A Ga–Be defect pair (Ga(Si)–Be(Si)) in 4H-SiC (P6_3mc, no. 186) (ground-state structure at each charge state q) was studied in r2SCAN (remark: the pair may not be bound; not checked against measurements), where its relaxation volume (charge -2, Fermi level at the valence band top) equals 3.8 Å³, its relaxation volume (charge -2, Fermi level at the conduction band bottom) equals 3.1 Å³, its slope of the formation energy with tensile biaxial strain in the (001) plane (charge -2, Fermi level at the valence band top) equals 0 meV/%, its slope of the formation energy with tensile strain under uniaxial stress along [100] (charge -2, Fermi level at the valence band top, minimum over orientations) equals -34 meV/% and its slope of the formation energy with tensile strain under uniaxial stress along [100] (charge -2, Fermi level at the valence band top, maximum over orientations) equals 50 meV/%.

Al on Si's site with added H near the interface of nitrided SiO2 on the polar faces of 4H-SiC (4H-SiC (0001) Si-face/SiO2 after nitridation, interface 1, 5.8 Å into the 4H-SiC) was studied in HSE06 (remark: one site in one model; not checked against measurements), where its binding energy (positive if bound) relative to a free H atom (charge 0 before and after) equals 2.20 eV, its binding energy (positive if bound) relative to a free H atom (charge -1 before and after) equals -0.68 eV, its binding energy (positive if bound) relative to a free H atom (Fermi level at the VBM of 4H-SiC) equals 2.30 eV, its binding energy (positive if bound) relative to a free H atom (Fermi level at mid-gap of 4H-SiC) equals 1.25 eV and its binding energy (positive if bound) relative to a free H atom (Fermi level at the CBM of 4H-SiC) equals 0.62 eV.

Ba on Al's site in GaAlSb2 (P-4m2) (an ordered alloy) was studied in DD-RSH-CAM, where its distance from the Ba atom to its nearest neighbour, Sb (charge +1) equals 3.13 Å, its displacement of the Ba atom from the lattice site (charge +1) equals 1.29 Å, its distance from the Ba atom to its nearest neighbour, Sb (charge -1) equals 3.16 Å and its displacement of the Ba atom from the lattice site (charge -1) equals 1.37 Å.

Within rev-vdW-DF2 on r2SCAN+rVV10 geometries, the reaction Si-Si + CH3OH → Si-OCH3 + H-Si of one molecule with one Si-Si bond in a-SiC:H (42 at.% H, Si40C44H60) (lowest of all such bonds tested) (remark: the same calculation in r2SCAN+rVV10 missed its lab check on reaction energies; the glass is a bond-switching model) is found to have a reaction energy (from the free gas and the empty glass, negative if favourable) of -0.12 eV.

a Si vacancy with added 2 H near the interface of pseudomorphic Si0.75Ge0.25 on Si(001) (in the silicon, 3.4 Å away from interface 1) was studied in r2SCAN (remark: one site in one model; not checked against measurements), where its binding energy (positive if bound) relative to 2 free H atoms (charge +1 before and after) equals 6.00 eV, its binding energy (positive if bound) relative to 2 free H atoms (charge -1 before and after) equals 6.05 eV, its binding energy (positive if bound) relative to 2 free H atoms (charge -2 before and after) equals 5.69 eV, its binding energy (positive if bound) relative to 2 free H atoms (Fermi level at mid-gap of Si0.75Ge0.25) equals 6.16 eV and its binding energy (positive if bound) relative to 2 free H atoms (Fermi level at the CBM of Si0.75Ge0.25) equals 5.88 eV.

Within ωB97M-V//ωB97X-D3(BJ), the protolytic ligand substitution of RhCl3(g) with HN(CH3)2(g) that produces Rh(N(CH3)2)Cl2(g) and releases HCl(g) (remark: this method missed its lab check on activation energies; a ground state's spin is unsure) is found to have an activation enthalpy at 298 K (from separated reactants, triplet path) of -16.9 kJ/mol.

Within r2SCAN on r2SCAN+rVV10 geometries, a slab model of the tetragonal HfO2 (110) surface (P42/nmc, free-standing, 6 cation layers) (1 O replaced with 1 NH per face per 26 Å² surface unit cell, indices based on a 3.6 × 3.6 × 5.2 Å unit cell) (remark: not checked against measurements; the film left that phase as it relaxed, and what it became depends on the search; the bare film was held to its symmetry) is found to have an energy change from the bare film (per O replaced by NH, taking up NH3 and giving off H2O, negative if favorable) of -0.166 eV.

Within harmonic transition-state theory on RPBE//rev-vdW-DF2, CH3CH2OH* dissociation into CH3CHOH* + H* on the Rh(111) surface at an acac coverage of 1.9 nm⁻² (1.57 nm² cell, acac: acetylacetonate) is found to have a log10 of the backward rate constant in s⁻¹ (300 °C, per site at unit coverages) of 8.8.